First-principles data

Q: What does DFT (r2SCAN) give for NaLaMgH6 (P3)?
A: The volume is 11 Å³ per atom.

Q: What does r²SCAN+rVV10 give for HgAu2SnSe4 (No. 82)?
A: The volume is 28 Å³ per atom.

Q: What does DFT (r2SCAN) give for La3Yb2Sb3As (No. 193)?
A: The formation energy is -1.4 eV per atom.

Task: estimate the DFT (PBE) result for Na3BeICl4 (No. 129).
Answer: bulk modulus 19 GPa